Relaxed structures from a DFT study of a Si vacancy near the interface of SiO2 on Si(001) (model 3)

They can include metastable forms and reference structures, such as a clean host or a free molecule. Learned potentials proposed many of the starting structures, and made any amorphous part.

A periodic cell (H6O69Si132, charge +1, net moment 1 μB), relaxed in r2SCAN:
207
Lattice="10.8886 0 0 0 10.8886 0 0.5359 0.1607 30.0152" pbc="T T T"
O 2.828 8.175 0.142
O 8.335 2.691 0.23
Si 4.406 4.093 0.618
Si 1.671 7.087 0.592
Si 3.945 9.297 0.615
Si 1.301 1.263 0.699
Si 7.466 7.362 0.749
Si 9.153 9.082 0.729
Si 7.264 1.55 0.754
Si 9.451 3.76 0.812
Si 2.832 5.396 1.835
Si 8.34 5.504 1.947
Si 5.595 8.192 1.926
Si 2.849 0.019 1.955
Si 5.691 2.759 2.036
Si 0.107 8.197 1.954
Si 8.318 10.831 2.079
Si 0.064 2.605 2.155
Si 4.242 6.743 3.244
Si 4.249 1.369 3.307
Si 1.505 4.071 3.303
Si 1.477 9.555 3.332
Si 7.002 4.149 3.377
Si 9.733 6.774 3.355
Si 6.861 9.55 3.388
Si 9.654 1.253 3.499
Si 2.878 8.138 4.615
Si 5.555 0.027 4.743
Si 2.876 2.721 4.666
Si 8.315 2.727 4.736
Si 0.182 5.42 4.714
Si 5.58 5.451 4.706
Si 8.302 8.153 4.668
Si 0.172 10.839 4.802
Si 1.545 6.798 6.039
Si 4.205 9.5 6.04
Si 1.536 1.367 6.08
Si 6.941 1.378 6.083
Si 4.227 4.068 6.051
Si 9.702 4.067 6.077
Si 6.956 6.808 6.059
Si 9.658 9.481 6.084
Si 0.166 2.717 7.445
Si 5.581 2.722 7.43
Si 2.883 5.436 7.417
Si 8.327 5.436 7.411
Si 0.162 8.133 7.409
Si 5.593 8.172 7.416
Si 2.876 10.865 7.422
Si 8.316 10.888 7.42
Si 4.246 1.33 8.779
Si 9.682 1.351 8.794
Si 1.521 4.084 8.797
Si 6.954 4.084 8.768
Si 4.245 6.794 8.78
Si 9.7 6.788 8.774
Si 1.504 9.508 8.773
Si 6.96 9.533 8.782
Si 2.891 2.697 10.119
Si 8.299 2.723 10.135
Si 5.621 5.449 10.14
Si 2.872 8.151 10.137
Si 8.342 8.164 10.112
Si 11.043 10.862 10.144
Si 11.048 5.449 10.163
Si 5.607 10.881 10.162
Si 1.545 1.326 11.476
Si 6.96 1.367 11.529
Si 4.255 4.058 11.464
Si 9.643 4.101 11.484
Si 1.523 6.815 11.537
Si 6.997 6.82 11.483
Si 4.254 9.484 11.497
Si 9.678 9.51 11.507
Si 11.025 2.709 12.747
Si 2.951 5.43 12.84
Si 5.607 2.769 12.896
Si 8.3 5.471 12.902
Si 5.629 8.127 12.871
Si 11.024 8.169 12.906
Si 2.915 10.85 12.852
Si 8.303 10.856 12.866
Si 9.682 1.387 14.129
Si 1.478 4.074 14.075
Si 4.291 1.311 14.22
Si 4.434 6.631 14.219
Si 1.586 9.479 14.235
Si 6.841 4.238 14.266
Si 9.657 6.826 14.298
Si 6.928 9.529 14.26
Si 2.724 2.588 15.381
Si 0.283 0.134 15.524
Si 8.323 2.777 15.524
Si 11.075 5.408 15.52
Si 2.997 8.023 15.542
Si 8.354 8.281 15.652
Si 5.619 10.907 15.682
O 1.407 1.463 16.196
Si 10.017 3.784 16.815
Si 7.29 1.21 16.938
Si 1.767 6.501 16.852
Si 4.049 9.605 16.882
Si 9.55 9.895 16.944
Si 3.291 3.807 17.335
O 2.87 5.373 17.315
O 8.427 0.111 17.419
Si 7.042 7.399 17.404
H 3.014 10.518 17.457
Si 0.793 2.329 17.574
O 4.819 3.757 17.86
H 9.543 4.249 18.127
O 6.77 2.046 18.244
O 2.139 3.003 18.217
O 1.059 7.156 18.166
O 10.076 9.038 18.233
Si 5.413 8.648 18.463
O 11.052 1.219 18.558
Si 6.135 3.44 18.785
O 7.273 4.609 18.796
O 9.53 6.456 18.947
Si 10.624 7.665 18.944
Si 7.925 6.096 19.147
O 5.968 9.931 19.329
O 4.79 7.573 19.546
Si 10.797 1.208 20.178
O 5.596 3.24 20.279
O 11.05 8.098 20.44
O 9.213 1.119 20.526
O 0.526 2.592 20.707
O 0.62 10.754 20.739
O 4.615 0.828 20.789
O 7.733 6.297 20.752
Si 5.59 10.439 20.825
O 3.112 2.909 21.104
Si 4.615 2.382 21.24
Si 4.539 7.676 21.155
O 1.515 4.961 21.409
O 3.019 7.218 21.446
Si 10.886 9.399 21.394
O 6.961 10.879 21.535
Si 1.639 3.34 21.614
O 4.832 9.218 21.583
O 9.293 9.641 21.623
Si 8.541 0.188 21.69
O 5.516 6.7 21.984
Si 7.003 6.107 22.193
Si 2.306 6.052 22.314
O 6.977 4.543 22.624
O 5.206 2.545 22.731
O 0.752 9.155 22.786
O 8.804 0.888 23.11
O 1.324 2.865 23.119
O 3.456 5.214 23.09
O 1.356 6.698 23.44
O 7.704 6.951 23.38
Si 6.204 3.489 23.592
H 1.811 3.247 23.859
Si 0.659 8.054 23.967
O 10.019 7.715 24.266
O 7.209 2.53 24.41
Si 8.092 1.177 24.529
Si 3.904 5.093 24.633
O 5.33 4.341 24.654
Si 8.581 7.193 24.719
O 7.171 10.78 24.93
O 2.731 4.179 25.291
O 4.03 6.55 25.308
O 1.353 8.625 25.287
O 8.72 5.784 25.521
O 9.293 1.418 25.578
O 7.957 8.342 25.683
O 5.434 8.798 25.71
Si 6.876 9.526 25.926
H 2.852 10.583 25.857
O 0.752 2.672 26.168
Si 4.534 7.632 26.408
Si 2.155 9.43 26.437
Si 2.035 3.548 26.609
Si 10.155 2.222 26.674
O 9.36 3.599 27.015
Si 8.973 5.176 27.002
O 3.244 8.374 27.051
O 3.127 2.599 27.323
O 5.306 4.125 27.411
O 6.928 10.146 27.427
O 5.393 6.804 27.516
O 1.644 4.774 27.576
O 1.115 9.961 27.559
O 5.383 1.422 27.727
O 10.191 6.023 27.691
O 7.608 5.356 27.84
O 10.367 1.186 27.909
Si 4.578 2.795 28.002
Si 6.022 5.425 28.091
Si 6.157 0.208 28.484
Si 0.589 5.517 28.544
Si 11.033 10.75 28.582
O 9.923 9.716 29.168
O 1.386 6.715 29.282
H 7.712 7.29 29.332
O 5.098 10.177 29.295
O 7.222 0.904 29.474
O 4.42 3.087 29.591
O 10.928 4.431 29.6
H 2.349 2.346 29.698
O 5.759 5.343 29.697
O 0.955 0.298 29.91

A periodic cell (H6O69Si132, charge +2), relaxed in r2SCAN:
207
Lattice="10.8886 0 0 0 10.8886 0 0.5359 0.1607 30.0152" pbc="T T T"
O 2.827 8.184 0.149
O 8.34 2.696 0.238
Si 4.406 4.095 0.607
Si 1.669 7.094 0.58
Si 3.945 9.306 0.609
Si 1.297 1.266 0.688
Si 7.266 1.554 0.745
Si 7.465 7.359 0.739
Si 9.146 9.083 0.716
Si 9.457 3.768 0.806
Si 2.834 5.403 1.835
Si 5.597 8.194 1.924
Si 2.845 0.026 1.956
Si 5.689 2.759 2.036
Si 8.338 5.508 1.95
Si 0.102 8.201 1.954
Si 8.322 10.833 2.079
Si 0.075 2.614 2.154
Si 4.242 6.749 3.238
Si 4.249 1.371 3.303
Si 1.51 4.08 3.301
Si 1.476 9.556 3.322
Si 7.001 4.149 3.371
Si 9.732 6.779 3.353
Si 6.863 9.552 3.384
Si 9.659 1.259 3.487
Si 2.876 8.14 4.617
Si 5.555 0.029 4.741
Si 2.88 2.727 4.667
Si 8.316 2.728 4.736
Si 0.183 5.425 4.715
Si 5.58 5.454 4.705
Si 8.301 8.156 4.671
Si 0.17 10.838 4.8
Si 1.545 6.799 6.04
Si 4.206 9.5 6.034
Si 1.539 1.364 6.068
Si 6.943 1.375 6.08
Si 4.232 4.072 6.051
Si 9.707 4.066 6.072
Si 6.957 6.806 6.055
Si 9.66 9.479 6.085
Si 0.171 2.711 7.436
Si 5.584 2.721 7.431
Si 2.884 5.438 7.421
Si 8.329 5.433 7.407
Si 0.161 8.129 7.414
Si 5.59 8.168 7.41
Si 2.876 10.866 7.417
Si 8.312 10.885 7.424
Si 4.246 1.327 8.772
Si 9.694 1.343 8.783
Si 1.527 4.073 8.79
Si 6.963 4.08 8.766
Si 4.247 6.796 8.781
Si 9.7 6.777 8.776
Si 1.508 9.507 8.77
Si 6.957 9.519 8.777
Si 2.894 2.692 10.121
Si 8.316 2.718 10.127
Si 5.627 5.447 10.135
Si 8.336 8.149 10.111
Si 2.875 8.158 10.136
Si 11.042 10.855 10.144
Si 11.05 5.428 10.156
Si 5.596 10.868 10.152
Si 1.546 1.318 11.474
Si 6.98 1.337 11.484
Si 4.269 4.053 11.458
Si 9.659 4.081 11.497
Si 1.517 6.811 11.513
Si 6.995 6.807 11.493
Si 4.242 9.491 11.515
Si 9.676 9.491 11.496
Si 11.029 2.673 12.769
Si 5.654 2.754 12.847
Si 2.969 5.45 12.817
Si 8.295 10.836 12.847
Si 8.308 5.457 12.908
Si 5.622 8.123 12.874
Si 11.019 8.145 12.889
Si 2.883 10.849 12.877
Si 9.67 1.332 14.127
Si 1.465 4.11 14.053
Si 4.337 1.309 14.181
Si 4.4 6.674 14.24
Si 1.541 9.452 14.236
Si 6.902 4.161 14.258
Si 9.669 6.803 14.301
Si 6.913 9.528 14.256
Si 3.095 2.959 15.191
Si 8.362 2.739 15.54
Si 11.101 10.934 15.544
Si 11.088 5.407 15.551
Si 2.961 8.037 15.559
Si 8.302 8.222 15.636
Si 5.616 10.911 15.685
O 1.25 1.192 16.237
Si 10.08 3.729 16.812
Si 7.285 1.2 16.946
Si 1.762 6.516 16.899
Si 4.032 9.622 16.878
Si 9.483 9.838 16.966
Si 3.359 3.867 17.335
O 2.846 5.399 17.428
Si 7.069 7.42 17.441
O 8.379 10.959 17.435
Si 0.836 2.198 17.487
H 3.02 10.533 17.484
O 4.859 3.821 17.913
O 2.238 2.877 18.023
H 9.599 4.198 18.121
O 6.761 2.041 18.242
O 1.046 7.198 18.187
O 10.008 9.012 18.27
Si 5.388 8.669 18.471
O 11.039 1.236 18.586
Si 6.17 3.438 18.814
O 7.324 4.591 18.792
O 9.543 6.44 18.969
Si 10.614 7.673 18.987
Si 7.951 6.066 19.177
O 5.956 9.95 19.321
O 4.782 7.587 19.546
Si 10.807 1.242 20.198
O 5.659 3.234 20.312
O 11.041 8.119 20.472
O 9.222 1.162 20.553
O 0.557 2.622 20.706
O 4.611 0.847 20.795
O 7.732 6.287 20.765
Si 5.591 10.461 20.827
O 0.621 10.781 20.765
O 3.145 2.968 21.055
Si 4.628 2.401 21.248
Si 4.538 7.693 21.162
O 1.52 4.986 21.423
Si 10.885 9.43 21.421
O 3.018 7.245 21.456
O 6.965 10.907 21.52
Si 1.673 3.365 21.61
O 4.843 9.234 21.58
O 9.291 9.672 21.64
Si 8.543 0.221 21.702
O 5.517 6.712 21.978
Si 6.997 6.112 22.211
Si 2.307 6.077 22.328
O 6.968 4.552 22.647
O 5.187 2.562 22.751
O 0.749 9.181 22.813
O 8.789 0.915 23.127
O 1.399 2.853 23.109
O 3.462 5.242 23.099
O 7.701 6.966 23.385
O 1.358 6.72 23.453
Si 6.19 3.499 23.615
H 1.871 3.247 23.852
Si 0.657 8.073 23.985
O 10.017 7.727 24.278
O 7.189 2.538 24.439
Si 8.078 1.188 24.547
Si 3.897 5.111 24.645
O 5.322 4.36 24.675
Si 8.58 7.203 24.726
O 7.161 10.785 24.937
O 2.722 4.188 25.288
O 4.013 6.561 25.331
O 1.348 8.635 25.31
O 8.717 5.79 25.521
O 9.278 1.422 25.599
O 7.952 8.345 25.694
O 5.429 8.804 25.716
Si 6.872 9.529 25.928
H 2.853 10.598 25.863
O 0.744 2.675 26.172
Si 4.527 7.645 26.422
Si 2.158 9.447 26.448
Si 2.029 3.552 26.603
Si 10.148 2.231 26.682
O 9.357 3.609 27.027
Si 8.97 5.185 27.002
O 3.246 8.395 27.072
O 3.124 2.606 27.319
O 5.304 4.136 27.417
O 6.926 10.148 27.433
O 5.386 6.817 27.531
O 1.645 4.779 27.576
O 1.123 9.984 27.575
O 5.384 1.433 27.726
O 10.187 6.034 27.692
O 7.607 5.369 27.844
O 10.363 1.203 27.927
Si 4.574 2.803 27.996
Si 6.021 5.436 28.091
Si 6.156 0.217 28.477
Si 0.589 5.526 28.535
Si 11.027 10.762 28.585
O 9.915 9.719 29.161
O 1.386 6.725 29.275
H 7.712 7.281 29.325
O 5.095 10.193 29.298
O 7.223 0.909 29.473
O 4.412 3.09 29.59
O 10.932 4.446 29.603
H 2.342 2.332 29.672
O 5.763 5.348 29.702
O 0.93 0.297 29.935

A periodic cell (H6O69Si132, charge +2), relaxed in r2SCAN:
207
Lattice="10.8886 0 0 0 10.8886 0 0.5359 0.1607 30.0152" pbc="T T T"
O 2.813 8.163 0.159
O 8.334 2.666 0.258
Si 4.381 4.089 0.625
Si 1.658 7.073 0.602
Si 3.931 9.289 0.614
Si 1.265 1.257 0.709
Si 7.44 7.336 0.749
Si 9.126 9.061 0.711
Si 7.247 1.536 0.767
Si 9.446 3.74 0.832
Si 2.81 5.381 1.863
Si 5.571 8.167 1.938
Si 5.657 2.733 2.046
Si 8.309 5.48 1.964
Si 0.072 8.171 1.961
Si 2.811 10.883 1.964
Si 8.294 10.799 2.089
Si 0.052 2.588 2.192
Si 4.217 1.339 3.316
Si 1.488 4.053 3.332
Si 4.215 6.721 3.261
Si 1.443 9.519 3.336
Si 6.97 4.112 3.387
Si 9.704 6.746 3.368
Si 6.837 9.517 3.402
Si 9.627 1.218 3.505
Si 2.834 8.101 4.638
Si 2.849 2.686 4.694
Si 0.146 5.387 4.74
Si 5.541 5.408 4.724
Si 8.266 8.112 4.692
Si 8.277 2.679 4.755
Si 0.13 10.789 4.818
Si 5.517 10.877 4.758
Si 1.496 1.317 6.081
Si 6.904 1.327 6.106
Si 4.197 4.028 6.087
Si 9.668 4.014 6.089
Si 1.504 6.759 6.069
Si 6.918 6.752 6.07
Si 9.618 9.432 6.113
Si 4.163 9.459 6.053
Si 8.278 5.368 7.423
Si 5.537 8.103 7.418
Si 10.998 8.078 7.449
Si 2.825 10.821 7.435
Si 11.013 2.648 7.454
Si 5.551 2.671 7.467
Si 2.833 5.388 7.453
Si 8.262 10.825 7.459
Si 4.194 1.279 8.793
Si 9.643 1.29 8.816
Si 1.473 4.006 8.814
Si 6.936 4.018 8.815
Si 4.201 6.745 8.813
Si 9.638 6.703 8.794
Si 6.89 9.441 8.793
Si 1.459 9.465 8.794
Si 8.254 8.054 10.131
Si 2.859 2.65 10.157
Si 8.279 2.643 10.19
Si 10.968 5.335 10.17
Si 5.574 5.379 10.167
Si 2.818 8.113 10.158
Si 5.522 10.786 10.153
Si 10.994 10.806 10.175
Si 6.889 1.239 11.487
Si 1.501 1.284 11.504
Si 4.244 3.995 11.52
Si 1.459 6.711 11.473
Si 9.597 9.41 11.477
Si 9.623 4.001 11.592
Si 6.92 6.725 11.561
Si 4.166 9.454 11.56
Si 2.874 5.403 12.817
Si 10.921 8.004 12.818
Si 8.216 10.735 12.831
Si 5.56 2.575 12.879
Si 11.061 2.634 12.874
Si 5.554 8.093 12.906
Si 2.823 10.837 12.932
Si 8.197 5.324 12.983
Si 9.636 1.201 14.071
Si 1.335 9.412 14.114
Si 1.599 4.025 14.181
Si 4.186 1.308 14.333
Si 6.902 3.851 14.338
Si 9.594 6.716 14.298
Si 4.133 6.795 14.252
Si 6.855 9.464 14.305
Si 8.437 2.535 15.518
Si 11.033 5.283 15.531
O 4.854 6.008 15.531
Si 2.817 8.25 15.487
Si 10.89 10.723 15.466
Si 3.216 3.043 15.63
Si 8.205 8.075 15.662
Si 5.577 10.889 15.711
Si 5.196 4.438 15.887
O 1.109 0.825 16.175
Si 1.426 6.844 16.636
Si 10.133 3.562 16.799
Si 4.016 9.615 16.931
Si 7.287 1.132 16.981
Si 9.36 9.7 16.983
O 2.489 2.726 17.112
Si 0.991 2.048 17.239
O 5.699 4.373 17.445
O 8.321 10.852 17.511
Si 7.142 7.301 17.56
H 3.099 10.512 17.686
H 9.693 3.988 18.138
O 1.093 7.267 18.146
O 6.844 2.089 18.236
O 9.999 8.973 18.3
Si 5.411 8.583 18.452
O 0.551 1.351 18.627
Si 6.423 3.595 18.687
O 7.703 4.517 19.112
O 9.726 6.425 19.135
Si 10.699 7.72 19.062
O 5.969 9.938 19.194
Si 8.14 6.072 19.34
O 4.813 7.584 19.601
O 5.426 3.474 19.931
Si 10.955 1.353 20.177
O 9.344 1.203 20.407
O 4.715 0.981 20.543
O 11.245 8.241 20.472
Si 5.644 10.563 20.665
O 0.519 2.776 20.755
O 0.739 10.912 20.838
O 7.816 6.483 20.865
Si 4.634 2.536 20.998
O 3.103 2.988 20.995
Si 4.59 7.819 21.206
O 7.048 10.992 21.309
O 1.59 5.112 21.401
Si 10.986 9.54 21.428
Si 8.621 0.277 21.548
O 3.076 7.384 21.536
O 4.88 9.393 21.5
O 9.371 9.724 21.505
Si 1.69 3.487 21.608
O 5.58 6.893 22.073
Si 2.362 6.178 22.349
Si 7.05 6.263 22.286
O 5.314 2.689 22.452
O 7.011 4.686 22.648
O 0.741 9.263 22.864
O 8.822 0.915 23.009
O 1.431 3.003 23.116
O 3.501 5.304 23.099
Si 6.223 3.536 23.488
O 1.4 6.796 23.474
O 7.757 7.075 23.478
H 1.91 3.387 23.86
Si 0.704 8.142 24.028
O 7.195 2.521 24.275
Si 8.107 1.19 24.431
O 10.09 7.758 24.391
O 5.306 4.264 24.605
Si 3.934 5.106 24.639
Si 8.64 7.257 24.821
O 7.212 10.785 24.878
O 2.729 4.224 25.288
O 4.112 6.537 25.349
O 1.443 8.722 25.317
O 9.296 1.464 25.487
O 8.723 5.82 25.576
O 5.488 8.802 25.697
O 8.025 8.403 25.786
Si 6.91 9.569 25.922
H 2.934 10.653 25.998
O 0.754 2.674 26.13
Si 4.598 7.646 26.428
Si 2.231 9.473 26.507
Si 10.155 2.216 26.62
Si 2.023 3.56 26.585
O 9.373 3.589 27.01
Si 8.972 5.162 27.035
O 3.313 8.387 27.081
O 3.111 2.612 27.304
O 5.272 4.159 27.417
O 6.914 10.215 27.409
O 5.457 6.836 27.549
O 1.616 4.764 27.573
O 1.169 9.946 27.64
O 10.17 6.012 27.75
O 10.353 1.143 27.83
O 5.359 1.451 27.75
O 7.609 5.298 27.883
Si 4.548 2.822 28
Si 6.025 5.429 28.116
Si 6.133 0.231 28.488
Si 0.583 5.496 28.566
Si 11.013 10.745 28.576
O 9.901 9.7 29.155
O 1.391 6.692 29.294
H 7.68 7.26 29.335
O 5.089 10.176 29.301
O 7.202 0.906 29.488
O 4.372 3.109 29.591
O 10.941 4.41 29.636
H 2.334 2.324 29.707
O 5.745 5.341 29.722
O 0.855 0.338 29.939

A periodic cell (H6O69Si132, charge +2), relaxed in r2SCAN:
207
Lattice="10.8886 0 0 0 10.8886 0 0.5359 0.1607 30.0152" pbc="T T T"
O 2.831 8.184 0.146
O 8.343 2.695 0.235
Si 4.413 4.098 0.601
Si 1.673 7.093 0.579
Si 3.951 9.306 0.606
Si 1.304 1.265 0.682
Si 7.27 1.551 0.743
Si 7.467 7.363 0.739
Si 9.153 9.085 0.716
Si 9.458 3.768 0.804
Si 2.839 5.403 1.836
Si 8.34 5.51 1.949
Si 5.6 8.196 1.926
Si 2.85 0.027 1.954
Si 5.693 2.76 2.034
Si 0.107 8.202 1.956
Si 0.078 2.612 2.148
Si 8.327 10.834 2.082
Si 4.244 6.752 3.241
Si 4.25 1.374 3.303
Si 1.509 4.08 3.3
Si 1.479 9.56 3.324
Si 7.001 4.153 3.371
Si 9.733 6.781 3.354
Si 6.865 9.555 3.386
Si 9.661 1.265 3.49
Si 2.878 8.144 4.622
Si 5.555 0.032 4.744
Si 2.877 2.727 4.67
Si 8.317 2.733 4.74
Si 0.183 5.426 4.717
Si 5.582 5.458 4.71
Si 8.302 8.159 4.676
Si 0.173 10.844 4.804
Si 1.543 6.804 6.042
Si 4.206 9.507 6.042
Si 1.537 1.371 6.081
Si 6.941 1.381 6.082
Si 4.227 4.075 6.051
Si 9.704 4.073 6.079
Si 6.957 6.813 6.064
Si 9.66 9.487 6.086
Si 5.58 2.728 7.432
Si 2.881 5.441 7.423
Si 8.328 5.44 7.419
Si 0.16 8.138 7.416
Si 5.589 8.175 7.422
Si 2.876 10.871 7.431
Si 8.312 10.892 7.427
Si 0.164 2.72 7.45
Si 4.246 1.339 8.784
Si 9.681 1.353 8.797
Si 1.523 4.085 8.802
Si 6.951 4.087 8.77
Si 4.242 6.797 8.785
Si 9.701 6.791 8.784
Si 1.505 9.509 8.78
Si 6.957 9.534 8.786
Si 2.891 2.704 10.132
Si 8.293 2.726 10.14
Si 5.617 5.45 10.145
Si 2.87 8.151 10.146
Si 8.335 8.163 10.12
Si 11.039 10.864 10.149
Si 11.051 5.449 10.171
Si 5.604 10.886 10.167
Si 1.543 1.327 11.479
Si 6.96 1.367 11.533
Si 4.261 4.063 11.48
Si 9.644 4.099 11.484
Si 6.991 6.816 11.492
Si 4.249 9.488 11.501
Si 9.674 9.509 11.508
Si 1.528 6.813 11.553
Si 11.022 2.709 12.749
Si 5.604 2.764 12.909
Si 2.958 5.428 12.867
Si 8.302 5.469 12.906
Si 5.63 8.138 12.873
Si 11.019 8.169 12.908
Si 2.908 10.851 12.857
Si 8.303 10.857 12.869
Si 9.685 1.382 14.13
Si 1.472 4.07 14.083
Si 4.283 1.308 14.228
Si 4.402 6.697 14.243
Si 1.567 9.488 14.236
Si 6.893 4.19 14.269
Si 9.663 6.818 14.299
Si 6.922 9.54 14.261
Si 2.712 2.58 15.387
Si 11.161 0.134 15.526
Si 8.341 2.755 15.544
Si 11.071 5.401 15.529
Si 2.958 8.054 15.563
Si 8.34 8.269 15.637
Si 5.611 10.906 15.689
O 1.395 1.454 16.199
Si 10.023 3.778 16.832
Si 1.758 6.495 16.863
Si 4.029 9.625 16.892
Si 7.283 1.201 16.951
Si 9.539 9.886 16.957
Si 3.285 3.801 17.334
O 2.869 5.37 17.308
O 8.415 0.098 17.429
Si 7.048 7.422 17.394
H 3.016 10.551 17.483
Si 0.794 2.32 17.588
O 4.816 3.747 17.843
H 9.535 4.242 18.139
O 2.142 2.996 18.222
O 1.051 7.138 18.181
O 10.077 9.029 18.235
O 6.764 2.039 18.252
Si 5.39 8.655 18.464
O 11.051 1.202 18.559
Si 6.122 3.433 18.782
O 7.258 4.608 18.766
O 9.507 6.462 18.928
Si 10.618 7.657 18.955
Si 7.911 6.08 19.141
O 5.98 9.921 19.323
O 4.79 7.563 19.535
Si 10.796 1.194 20.183
O 5.582 3.255 20.275
O 11.037 8.085 20.45
O 9.211 1.103 20.523
O 0.525 2.58 20.701
O 7.716 6.289 20.737
O 0.62 10.739 20.739
O 4.63 0.831 20.768
Si 5.594 10.435 20.821
O 3.107 2.893 21.11
Si 4.531 7.671 21.148
Si 4.614 2.379 21.239
O 1.513 4.95 21.406
O 3.013 7.208 21.432
Si 10.887 9.389 21.405
O 6.963 10.861 21.538
Si 1.634 3.329 21.616
O 4.817 9.217 21.563
O 9.296 9.633 21.638
Si 8.542 0.179 21.696
O 5.512 6.704 21.978
Si 6.996 6.105 22.189
Si 2.306 6.042 22.309
O 6.971 4.541 22.617
O 5.214 2.536 22.726
O 0.763 9.145 22.791
O 8.805 0.892 23.108
O 1.311 2.856 23.119
O 3.463 5.21 23.08
O 1.365 6.688 23.44
O 7.704 6.949 23.369
Si 6.205 3.485 23.59
H 1.797 3.235 23.859
Si 0.663 8.042 23.97
O 10.022 7.701 24.256
O 7.214 2.534 24.411
Si 8.096 1.18 24.528
Si 3.907 5.094 24.625
O 5.329 4.336 24.651
Si 8.582 7.19 24.709
O 7.175 10.783 24.928
O 2.731 4.185 25.286
O 4.037 6.55 25.3
O 1.347 8.609 25.297
O 8.714 5.781 25.514
O 9.297 1.419 25.579
O 7.962 8.341 25.673
O 5.439 8.801 25.703
H 2.848 10.577 25.844
Si 6.882 9.525 25.917
O 0.758 2.673 26.166
Si 4.54 7.633 26.399
Si 2.159 9.425 26.432
Si 2.042 3.549 26.602
Si 10.161 2.225 26.67
O 9.368 3.601 27.017
Si 8.978 5.178 26.993
O 3.252 8.374 27.049
O 3.137 2.601 27.315
O 5.319 4.127 27.408
O 6.935 10.141 27.423
O 5.4 6.808 27.509
O 1.655 4.771 27.58
O 1.127 9.961 27.564
O 5.395 1.426 27.725
O 10.2 6.027 27.676
O 7.62 5.362 27.845
O 10.376 1.191 27.909
Si 4.587 2.798 27.991
Si 6.032 5.431 28.082
Si 6.167 0.209 28.472
Si 0.595 5.524 28.53
Si 11.039 10.752 28.574
O 9.925 9.718 29.161
O 1.391 6.723 29.273
H 7.71 7.29 29.323
O 5.106 10.183 29.293
O 7.233 0.9 29.471
O 4.423 3.09 29.585
O 10.93 4.449 29.599
H 2.351 2.34 29.674
O 5.765 5.35 29.692
O 0.949 0.294 29.916
